We ran r2SCAN+rVV10 on the reaction O-H* + HfCp(NMe2)3 → O-Hf(C5H5)(NMe2)2* + HNMe2 (HfCp(NMe2)3 = (cyclopentadienyl)tris(dimethylamido)hafnium) at a full inhibitor layer of 2,2,6,6-tetramethyl-3,5-heptanedione (enol) (bound by Hthd + OH* → C11H19O2* + H2O; 1.4 per nm²), less one molecule per cell, on a-SiO2 with an OH site density of 4.1 sites/nm² (supercell area of 1.45 nm²) (remark: not checked against measurements; from a constrained structure, not a true saddle; one patch of a glass that a learned potential made; the slab has a lower form) and found that its ETS relative to the separated reactants is -1.11 eV and its change in transition-state energy on inhibition, inhibited minus uninhibited, most favourable site on each surface is 0.48 eV.
When the reaction [C2H6N]* + Ru(EtCp)(dmpd) → dmpd* + [C2H6N]Ru(EtCp)* (Ru(EtCp)(dmpd) = (2,4-dimethylpentadienyl)(ethylcyclopentadienyl)ruthenium) at a full inhibitor layer of bis(dimethylamino)dimethylsilane (bound by SiMe2(NMe2)2 → SiC4H12N* + C2H6N*; 1.1 per nm²), less one molecule per cell, on bare TiN(100) (1.78 nm² cell) is calculated with rev-vdW-DF2//r2SCAN+rVV10 (remark: not checked against measurements; a structure isn't fully relaxed; from a constrained structure, not a true saddle; its electronic state is in doubt), the ETS relative to the separated reactants is 2.98 eV and the transition-state energy relative to the adsorbed state is 3.97 eV.
We ran rev-vdW-DF2//r2SCAN+rVV10 on the reaction HfCp(NMe2)3 → Hf(C5H5)(NMe2)2* + NMe2* (HfCp(NMe2)3 = (cyclopentadienyl)tris(dimethylamido)hafnium) at a full inhibitor layer of butyl(dimethylamino)dimethylsilane (bound by SiMe2(nBu)(NMe2) → SiC8H20N* + ½ H2; 1.3 per nm²), less one molecule per cell, on bare Cu(111) surface (supercell area of 1.48 nm²) (remark: not checked against measurements; the inhibitors move aside, over an unknown barrier) and found that its ETS relative to the separated reactants is 0.08 eV, its transition-state energy relative to the adsorbed state is 1.14 eV, its change in transition-state energy on inhibition, inhibited minus uninhibited, most favourable site on each surface is 0.27 eV and its energy change of reaction from isolated reactants to adsorbed products is -0.79 eV.
When the reaction Ru(tmm)(CO)3 → C7H5O3Ru* + H* (by C-H scission; Ru(tmm)(CO)3 = tricarbonyl(trimethylenemethane)ruthenium) at a full inhibitor layer of CF3COOH (bound by CF3COOH → C2O2F3* + ½ H2; 6.3 per nm²), less one molecule per cell, on bare Ru(0001) (1.57 nm² cell) is calculated with rev-vdW-DF2//r2SCAN+rVV10 (remark: not checked against measurements; the inhibitors move aside, over an unknown barrier; the top may be a constrained point on the way into the layer), the ETS relative to the separated reactants is 2.24 eV and the change in transition-state energy on inhibition, inhibited minus uninhibited, most favourable site on each surface is 5.28 eV.
When the reaction Mo(CO)6 → MoC6O6(NH2)* (in which the surface's Si-N bond parts, with what it took from the surface in brackets) at a full inhibitor layer of HCOOH (bound by HCOOH + NH2* → CHO2* + NH3; 4.3 per nm²) on amorphous Si3N4 with 4.3 NH2 and 4.3 NH per nm² (1.16 nm² cell) is calculated with rev-vdW-DF2//r2SCAN+rVV10 (remark: not checked against measurements; its edge-sharing tetrahedra may be unusually reactive; one patch of a glass that a learned potential made; the slab has a lower form), the ETS relative to the separated reactants is 0.94 eV, the transition-state energy relative to the adsorbed state is 1.40 eV, the change in transition-state energy on inhibition, inhibited minus uninhibited, most favourable site on each surface is -0.10 eV and the energy change of reaction from isolated reactants to adsorbed products is -0.50 eV.
We ran optB88-vdW//r2SCAN+rVV10 on the reaction MoOF4 → MoF4* + O* at a full inhibitor layer of acetylacetone (enol) (bound by Hacac → C5H7O2* + ½ H2; 3.3 per nm²) on bare Mo(110) (1.54 nm² cell) (remark: not checked against measurements; from a constrained structure, not a true saddle) and found that its ETS relative to the separated reactants is 0.24 eV and its change in transition-state energy on inhibition, inhibited minus uninhibited, most favourable site on each surface is 3.80 eV.
We ran optB88-vdW//r2SCAN+rVV10 on the reaction O-H* + MoO2Cl2 → O-MoO2Cl* + HCl at a full inhibitor layer of trichloro(propyl)silane (bound by Si(nPr)Cl3 + H* → SiC3H7Cl2* + HCl; 2.7 per nm²) on amorphous Al2O3 with 7.2 OH per nm² (1.11 nm² cell) (remark: not checked against measurements; from a constrained structure, not a true saddle; one patch of a glass that a learned potential made; the slab has a lower form) and found that its ETS relative to the separated reactants is 0.26 eV and its transition-state energy relative to the adsorbed state is 1.13 eV.
When the reaction Si-Si + H2O → Si-OH + H-Si of one molecule with one Si-Si bond in hydrogenated amorphous silicon carbide (a-SiC:H, 42 at.% H, Si40C44H60 cell) (attack on Si bonded to 3 C and 1 Si at one representative 2.41 Å bond, displacing Si bonded to 3 C and 1 Si at 100°, 104° and 118° to the breaking bond) is calculated with r2SCAN+rVV10 (remark: barely checked against measurements; the glass is a bond-switching model; probably about 0.2 eV too low, to judge by coupled cluster on molecules; the highest of 2 saddles), the E(TS) − E(free molecule) − E(empty glass) is 2.56 eV and the activation energy relative to the molecule's lowest-energy state next to the bond is 2.58 eV.
We ran optB88-vdW//r2SCAN+rVV10 on the reaction Ru(acac)2(CO)2 → Ru(acac)(CO)2* + acac* (Ru(acac)2(CO)2 = bis(acetylacetonato)dicarbonylruthenium) on bare W(110) surface (supercell area of 1.48 nm²) (remark: r2SCAN+rVV10 missed its lab check on barriers; crowded by its periodic images; the saddle covers only part of the step) and found that its ETS relative to the separated reactants is -4.79 eV.
We ran rev-vdW-DF2//r2SCAN+rVV10 on the reaction Hf(NMe2)4 → HfC8H24N4(H)* (in which the surface's O-H bond parts, with what it took from the surface in brackets; Hf(NMe2)4 = tetrakis(dimethylamido)hafnium) at a full inhibitor layer of 1,2,4-triazole (bound by triazole + OH* → C2H2N3* + H2O; 4.2 per nm²) on a-HfO2 with an OH site density of 6.7 sites/nm² (supercell area of 1.19 nm²) (remark: not checked against measurements; one patch of a glass that a learned potential made) and found that its ETS relative to the separated reactants is -0.60 eV, its transition-state energy relative to the adsorbed state is 0.53 eV, its change in transition-state energy on inhibition, inhibited minus uninhibited, most favourable site on each surface is 1.27 eV and its energy change of reaction from isolated reactants to adsorbed products is -1.87 eV.
When the reaction MoO2Cl2 → MoO2Cl* + Cl* at a full inhibitor layer of acetic acid (bound by AcOH + OH* → C2H3O2* + H2O; 5.7 per nm²) on Co native oxide surface model: wurtzite CoO(0001), 5.7 OH/nm², all bridging (supercell area of 1.40 nm²) is calculated with rev-vdW-DF2//r2SCAN+rVV10 (remark: not checked against measurements; from a constrained structure, not a true saddle; this method nearly closes the oxide's gap), the ETS relative to the separated reactants is 1.20 eV and the change in transition-state energy on inhibition, inhibited minus uninhibited, most favourable site on each surface is 3.27 eV.
When the reaction Si-CH3 + HCl → Si-Cl + CH4 of one molecule with one Si-CH3 bond in amorphous porous organosilicate (SiCOH) with a 2:3 molar ratio of methyl groups to silicon (Si27C18O45H54 structural model) (lowest value found among bonds of this type) is calculated with r2SCAN+rVV10 (remark: barely checked against measurements; the glass is a bond-switching model; probably about 0.2 eV too low, to judge by coupled cluster on molecules), the E(TS) − E(free molecule) − E(empty glass) is 1.42 eV.